With DFT-HSE06, we obtain for interstitial C near the interface between nitrided SiO$_2$ and the polar faces of 4H-SiC (0.6 Å into the amorphous SiO2 from interface 2, the C face, (000-1), of 4H-SiC against nitrided SiO2, bonded to 2 C at charge +2, bonded to 1 C + 3 Si at charge -2) (remark: one site in one model; shallow levels aren't counted; includes a wider rearrangement of the stack; its rebonding leaves an atom further out short of a bond; the defect moves or rebonds away from this site) a favored charge state with the Fermi energy at the 4H-SiC VBM of 1 e and a defect charge state with the Fermi level at the conduction band edge of 4H-SiC of 0.00 e.